Computed values

Calculations on the Pt<sub>Al</sub> defect in alpha-Al<sub>2</sub>O<sub>3</sub> (minimum-energy configuration at every charge state) with DFT-r2SCAN (remark: not checked against measurements) yield a V<sub>rel</sub> (q = +1, E<sub>F</sub> = VBM) of 7.0 Å3, a relaxation volume in charge state +1 with the Fermi level at the conduction band minimum of 15.0 Å3, a slope of defect formation energy vs. (001) biaxial tensile strain, charge state +1, Fermi level at VBM of -101 meV/% and a dE^f/dε under [100] uniaxial tension, charge state +1, E<sub>F</sub> = E<sub>V</sub> of -36 meV/%. With r²SCAN+rVV10, we obtain for a loss peak (mostly the O-H stretch of hydrogen-bonded OH bonded to Si) in the infrared difference spectrum (after less before, reacting groups only, field normal to the surface, 20 cm-1 line width) of the step O-HfCl3* + H2S → O-HfCl2(SH)* + HCl (earlier: HfCl4 binds at O-H and loses Cl as HCl) on OH-terminated α-cristobalite SiO<sub>2</sub>(101) with 4.9 single Si-OH groups per nm² (cell covering 1.6 square nanometres) (remark: such values missed their lab check in r2SCAN+rVV10; the product may have lower forms) a harmonic frequency of 3634 cm-1. Calculations on the Pt<sub>Si</sub>-S<sub>Si</sub> complex in Si (spin state with total moment 1 μB for defect charge -1 and 0 μB for defect charge -2, metastable form of the defect at charge -1) with DD-r²SCAN (remark: it has rearranged away from the named sites; one charge is never the lowest (negative U); from an extrapolated curve; such barriers missed their lab check, and real ones can be far lower) yield an activation barrier for capture of an electron at charge -1, Marcus model of 0.73 eV and a Marcus barrier for hole capture in charge state -2 of 0.08 eV. With DFT-HSE06, we obtain for Mg on Si's site next to Ti on Si's site in beta-Si3N4 [P63/m] (net spin 0 μB at charge 0 and 1 μB at charge -1, in a metastable form at charge -1) (remark: one vibration describes it poorly; such barriers missed their lab check, and real ones can be far lower) a classical barrier to hole trapping by the defect in charge state -1, from configuration-coordinate curves of 0.21 eV. With ωB97X-D3(BJ), we obtain for gaseous MoH3Cl a dipole moment μ of 1.00 D. With HSE06 on r²SCAN geometries, we obtain for C-doped BAs (F-43m, 3.12% of As sites substituted, 1.1×10²¹ cm⁻³) (periodic charge-neutral doping, pristine r2SCAN lattice constants, SOC not included) (remark: not checked against measurements) an E<sub>V</sub> − E<sub>F</sub> (undoped host with the same number of holes in jellium) of 0.392 eV. Calculations on *SiBrI → *SiBr + *I on C54-TiSi<sub>2</sub>(111) (Si-terminated) with harmonic transition-state theory on rev-vdW-DF2 (remark: this method missed its lab check on barriers; no saddle, as the path falls straight to the products) yield a log10 of the forward rate constant in s⁻¹ at 200 °C of 11.1, a log10 of the forward rate constant in s⁻¹ at 300 °C of 11.4, a log10 of the forward rate constant in s⁻¹ at 400 °C of 11.5 and a log10 of the reverse rate constant in s⁻¹ at 300 °C, per site at unit coverages of 10.1. Calculations on an O atom (of a hydroxyl; neighbours In at 2.21 Å (which has 6 O), In at 2.22 Å (6 O), Ga at 2.23 Å (5 O); H at 0.965 Å; 0.96 Å from the defect) at interstitial H (charge +1; as a hydroxyl; nearest metals Ga at 2.6 Å, In at 2.7 Å, In at 2.7 Å, Ga at 3.0 Å and Zn at 3.4 Å) in glassy InGaZnO<sub>4</sub> with HSE06 on r²SCAN geometries (remark: such values missed their lab check; a learned potential made the glass; includes a lasting rearrangement of the glass) yield an oxygen-17 quadrupolar coupling C_Q of -6.62 MHz and a quadrupolar asymmetry of 0.38. With G0W0@ωB97X-D3(BJ)//ωB97X-D3(BJ), we obtain for gaseous ZrF4(OH2) (name: aquatetrafluorozirconium) (remark: not checked against measurements) an ionisation energy of occupied level 7, counted from the highest, degenerate levels grouped of 21.2 eV, an ionisation energy of occupied level 8, counted from the highest, degenerate levels grouped of 34.6 eV, an ionisation energy of occupied level 9, counted from the highest, degenerate levels grouped of 35.0 eV, an ionisation energy of occupied level 10, counted from the highest, degenerate levels grouped of 36.0 eV and an ionisation energy of occupied level 11, counted from the highest, degenerate levels grouped of 40.2 eV. With RPBE, we obtain for a 4-atom Re cluster on the bare RuAl(110) surface (lowest-energy structure found, unreacted with the surface) (remark: the same calculation in r2SCAN+rVV10 missed its lab check) an energy per atom to break the cluster up completely into isolated adatoms on the surface of 0.78 eV, a detachment energy of one atom to an isolated adatom of 1.70 eV, an excess energy per atom relative to the bulk metal of 1.40 eV, a mean adsorption energy per atom relative to free atoms (positive = exothermic) of 5.65 eV and a reaction energy for dissociation into adsorbed fragments of 2 and 2 atoms of 1.36 eV. Calculations on Sb grain-boundary diffusion in fcc Rh along the Σ5 (310)[001] symmetric tilt boundary with DFT-PBEsol (remark: the same calculation in r2SCAN missed its lab check; may depend on the cell's width) yield an E<sub>a</sub> along [001], with any defect formation energy included of 1.72 eV, a change in diffusion activation energy from bulk to boundary (direction of lowest activation energy) of -1.97 eV and an E<sub>a</sub>,gb(min) − E<sub>a</sub>,bulk + ΔE<sub>seg</sub> of -2.70 eV. With HSE06 on r²SCAN geometries, we obtain for an O atom (bonded to 1 Ga and 2 Zn; 3.71 Å from the defect) at an O vacancy with one H 4.3 Å away (charge -1; as H on metal; the missing O was bonded to 2 In and 2 Zn; the metals nearest to the vacant site are In at 1.7 Å, Zn at 1.9 Å, Zn at 2.0 Å, Zn at 2.6 Å and Zn at 3.3 Å) in amorphous phase of In-Ga-Zn-O with 1:1:2 cation stoichiometry (remark: such values missed their lab check; a learned potential made the glass; it may ionize in a larger cell; metals trap two of the electrons, and in HSE06 such forms are almost never as stable as charge +1; includes a lasting rearrangement of the glass) an oxygen-17 quadrupolar coupling C_Q of 4.42 MHz.